First-principles data

According to MACE-MPA-0 (machine-learned potential), Nb6WC2N5 in P3m1, No. 156 has a bulk modulus B of 326 GPa.